First-principles data

According to MS2, RuCo3Ag2 [Pmmm, #47] (on the lattice of RuCo3Ni2) has a magnetic moment of 0.9 μB per atom. At the GGA-PBE level, Li5V4O8 [F-43m, #216] (remark: not the ground state) shows a magnetic moment of 0.5 μB per atom. At the HSE03 level, a sheet of MnSb2F12 (+1.5% uniaxial strain in its plane, at right angles to a shortest lattice vector) shows a magnetic moment of 0.3 μB per atom. At the r²SCAN level, NiTiF6 [Fm-3m, #225] (on the lattice of NiZrF6) shows a magnetic moment of 0.2 μB per atom. At the PBE+U level, K2TlV3F12 [R-3m] shows a magnetic moment of 0.3 μB per atom. At the revPBE level, LuNi5 [P6/mmm] shows a magnetic moment of 0.2 μB per atom. According to r²SCAN, Ta4Co7Ni [C2/m, #12] has a magnetic moment of 0.9 μB per atom. According to GGA-PBE, Ba2Ca3FeAl8 [R3m] has a magnetic moment of 0.2 μB per atom. At the r²SCAN level, Co2NiAg [R3m, #160] shows a magnetic moment of 1.1 μB per atom. At the GGA-PBE level, Fe4PtNi3 [Cmmm] (-1% uniaxial strain along [010]) shows a magnetic moment of 1.6 μB per atom. At the LDA level, CrF3 [R-3c] shows a magnetic moment of 0.8 μB per atom. According to AM05+U, manganese monoselenide (MnSe) [R-3m, #166] (-0.75% biaxial strain in the (0001) plane) has a magnetic moment of 0.0 μB per atom. At the LDA level, zinc manganese oxide (ZnMn2O4) [Imma, #74] (+0.5% biaxial strain in the (001) plane) shows a magnetic moment of 0.3 μB per atom. At the GGA-PBEsol level, FePtNi [P3m1, #156] (-1.5% biaxial strain in the (0001) plane) shows a magnetic moment of 1.2 μB per atom. According to GGA-PBE, CoCuAl2 [P4/mmm] (+0.75% uniaxial strain along [100]) has a magnetic moment of 0.1 μB per atom. According to GGA-PBE, YScFe2O6 [P-3m1, #164] has a magnetic moment of 0.8 μB per atom. According to AM05, MgCr2O4 [Fd-3m] (remark: not the ground state) has a magnetic moment of 0.9 μB per atom. According to r²SCAN, TiVO4 [Pnc2, #30] has a magnetic moment of 0.2 μB per atom. According to r²SCAN, CoNi2Cu3 [Cm, #8] has a magnetic moment of 0.4 μB per atom. According to SCAN, magnesium ferrite (MgFe2O4) [I41/amd, #141] has a magnetic moment of 0.0 μB per atom. When MgFe2O4 (spinel, Fd-3m) is measured, the saturation moment per atom is 0.157 μB (extrapolated to 0 K). At the SCAN level, Mn3CuO4 [R-3m, #166] shows a magnetic moment of 1.8 μB per atom. At the r²SCAN level, MnAlBO4 [Ccc2, #37] shows a magnetic moment of 0.0 μB per atom. According to r²SCAN, SrCr2SiO6 [Cc, #9] has a magnetic moment of 0.6 μB per atom. According to rSCAN, TiNbO4 [I-4m2, #119] (+1.2% biaxial strain in the (001) plane) has a magnetic moment of 0.1 μB per atom. At the GGA-PBEsol level, L12 Ni3Mn [Pm-3m] shows a magnetic moment of 1.2 μB per atom. Experiment gives it a saturation moment per atom of 1.1 μB (Cu3Au(L1_2) type, ordered, extrapolated to 0 K, highest reported value). According to WC, Fe2PdZn [P4/mmm] (remark: not the ground state) has a magnetic moment of 0.0 μB per atom. According to r²SCAN, Na2LiCrF6 [Fm-3m] has a magnetic moment of 0.3 μB per atom. According to SCAN, WReS4 [P-6m2, #187] has a magnetic moment of 0.1 μB per atom. According to r²SCAN, Mn2NiF6 [P42/mnm, #136] has a magnetic moment of 0.0 μB per atom. At the rSCAN level, KLaMoO4 [I4mm] shows a magnetic moment of 0.3 μB per atom. At the HSE level, La2NiS4 [I4/mmm, #139] (-3% uniaxial strain along [001]) shows a magnetic moment of 0.1 μB per atom. At the GGA-PBEsol level, hercynite (ferrous aluminate) (+2.25% biaxial strain in the (001) plane, other dimensions held) shows a magnetic moment of 0.0 μB per atom.